Computed values

tetragonal RuPtAl2 (P4/mmm, no. 123)
functional: vdW-DF2
Debye temperature from elastic constants: 385.7 K

trigonal BAl2N2As (P3m1, no. 156)
functional: DFT-PBEsol
Debye temperature from elastic constants: 759.2 K